DFT results

| Compound | Space group | Case | Functional | Remark | Result |
|---|---|---|---|---|---|
| Ni3Sb4O6F6 | I-43m | N substituting for O, 1 in 12 | HSE06 | not the ground state | calculated widest gap near the Fermi level 1.632 eV; calculated gap between filled and empty levels 1.632 eV; largest spin moment on one atom 1.797 μB |
| ordered Mg1.5Zn1.5La | No. 160 | neutral La-on-Mg antisite defect (next to 4 La, 4 Mg and 6 Zn), 32-atom cell | PBEsol | - | density of states within about 0.4 eV of the Fermi level 0.517 states/eV per atom |
| NaZr2VF11 | C2/m | S substituting for F (site 4 of 5), 1 in 22 | r2SCAN | - | lattice constant a 9.254 Å; lattice constant b 6.816 Å; lattice constant c 7.530 Å; mean distance from the doped site to its nearest neighbour 2.350 Å; change in volume per atom -2.756 % |
| ordered CuGa0.5Al0.5Te2 | No. 82 | Sn replacing Al, 1 in 4 | HSE06 | doubtful: it includes the strain energy of another functional's geometry | substitution energy 1.79 eV |